When the reaction O-H* + SiI4 → O-SiI3* + HI (first ligand exchange) on α-cristobalite SiO2(101) with a single-silanol density of 4.9 nm⁻² (1.63 nm² surface cell) is calculated with transition-state theory on HSE06-D3(BJ)//r2SCAN+rVV10 with a ωB97M-V cluster correction (remark: r2SCAN+rVV10 missed its lab check on barriers), the log10 reaction rate (s⁻¹ per free site, from the gas, 1 Torr, 100 °C) is -4.9, the log10 reaction rate (s⁻¹ per free site, from the gas, 1 Torr, 200 °C) is -4.1, the log10 reaction rate (s⁻¹ per free site, from the gas, 1 Torr, 300 °C) is -3.5, the log10 reaction rate (s⁻¹ per free site, from the gas, 1 Torr, 400 °C) is -3.0, the base-10 logarithm of the forward reaction rate constant (s⁻¹) from the adsorbed complex at 100 °C is -2.9 and the base-10 logarithm of the forward reaction rate constant (s⁻¹) from the adsorbed complex at 200 °C is 0.2.